DFT results

gray antimony (Sb), +1% strain applied along the [11-20] axis
functional: GGA-PBEsol
cell parameter a: 4.325 Å
c lattice constant: 11.02 Å
D_calc: 6.753 g/cm³
avg. NN distance r_NN: 2.924 Å
distance from antimony to the closest atom in its first coordination shell: 2.924 Å
maximum first-shell Sb–neighbour separation r_max: 3.300 Å
observed: unstrained Sb (A7, alpha-arsenic type, R-3m): a = 4.3, c = 11.252 Å; unstrained Sb (grey, R-3m): density 6.69 g/cm³

La2TaAsO8 (Cm), under biaxial strain of -2% in the (001) plane
functional: GGA-PBEsol
cell parameter a: 13.80 Å
cell length b: 3.829 Å
c lattice constant: 5.695 Å
D_calc: 7.307 g/cm³
avg. NN distance r_NN: 1.963 Å
distance from oxygen to the closest atom in its first coordination shell: 1.782 Å

Cs2KInI6 (Fm-3m)
functional: r2SCAN meta-GGA
cell parameter a: 12.50 Å
D_calc: 4.019 g/cm³
avg. NN distance r_NN: 3.260 Å

RuNiGe2 (P21), pressure: 8 GPa
functional: GGA-PBE
cell parameter a: 4.699 Å
cell length b: 4.755 Å
c lattice constant: 4.731 Å
D_calc: 9.583 g/cm³
avg. NN distance r_NN: 2.431 Å
distance from ruthenium to the closest atom in its first coordination shell: 2.437 Å

ordered PbS0.2Te0.8 (I4/mmm), under biaxial strain of +0.75% in the (001) plane
functional: GGA-PBE
cell parameter a: 4.617 Å
c lattice constant: 32.23 Å
D_calc: 7.628 g/cm³
avg. NN distance r_NN: 3.153 Å
distance from lead to the closest atom in its first coordination shell: 2.978 Å
maximum first-shell Pb–neighbour separation r_max: 3.385 Å

AuCuSb (P4/nmm)
functional: GGA-PBEsol
cell parameter a: 4.210 Å
c lattice constant: 6.251 Å
D_calc: 11.46 g/cm³
avg. NN distance r_NN: 2.614 Å

TiMoAlC (P-3m1), under biaxial strain of +1% in the (0001) plane
functional: GGA-PBEsol
cell parameter a: 3.051 Å
c lattice constant: 13.36 Å
D_calc: 5.639 g/cm³
avg. NN distance r_NN: 2.268 Å
distance from titanium to the closest atom in its first coordination shell: 2.097 Å
maximum first-shell Ti–neighbour separation r_max: 2.097 Å

ZrTaSiGe (Pmm2), at 16 GPa
functional: GGA-PBE
cell parameter a: 3.677 Å
cell length b: 7.519 Å
c lattice constant: 4.602 Å
D_calc: 9.732 g/cm³
avg. NN distance r_NN: 2.610 Å